DFT results

Q: What does r²SCAN+rVV10 give for Ga2Ca5Sb6 [Pbam]?
A: The net magnetization is 0.00 μB per atom.

Task: estimate the r²SCAN+rVV10 result for YSbS4 [P-1].
Answer: net magnetization 0.00 μB per atom

Task: estimate the r2SCAN result for Ni2MnTe3 [P63/mmc].
Answer: net magnetization 0.00 μB per atom

Task: estimate the r²SCAN+rVV10 result for CdAs2 [I4_122].
Answer: net magnetization 0.00 μB per atom

Q: What does LAK give for Zn4RbP3 [P4/mmm]?
A: The net magnetization is 0.00 μB per atom.

Q: What does r²SCANh give for MgB2O4 [C2/c]?
A: The net magnetization is 0.00 μB per atom.

Task: estimate the r2SCAN result for Nb2HfB4 [Immm].
Answer: net magnetization 0.00 μB per atom

Task: estimate the r2SCAN result for YSrNaH6 [P-6].
Answer: net magnetization 0.00 μB per atom

Q: What does r2SCAN give for Sn4Mn4Sm3 [Immm] (remark: 4f moments left out)?
A: The net magnetization is 0.00 μB per atom.

Task: estimate the r²SCAN+rVV10 result for BiS [P-3m1].
Answer: net magnetization 0.00 μB per atom

Q: What does PBEsol give for Ni2SrGeAs [I4mm]?
A: The net magnetization is 0.00 μB per atom.

Q: What does r²SCAN+rVV10 give for YCl3 [C2/m]?
A: The net magnetization is 0.00 μB per atom.

Task: estimate the r²SCAN+U result for V2FeAg2KO8 [P-3].
Answer: net magnetization 0.00 μB per atom

Task: estimate the r2SCAN result for Ti2Nb2C3 [C2/m].
Answer: net magnetization 0.00 μB per atom

Task: estimate the r2SCAN result for Cr3V [Fm-3m].
Answer: net magnetization 0.12 μB per atom

Task: estimate the r2SCAN result for HfAg4Te4 [I-42m].
Answer: net magnetization 0.00 μB per atom